[DFT-HSE06] Mg4Ag4Zn7Ga (Immm), middle pair (remark: doubtful: it includes the strain energy of another functional's geometry): interaction energy of the pair (negative for attraction) = 0.013 eV
[Hartree-Fock] Li17CoO18 (C2), middle pair (remark: doubtful: it includes the strain energy of another functional's geometry): interaction energy of the pair (negative for attraction) = -8.225 eV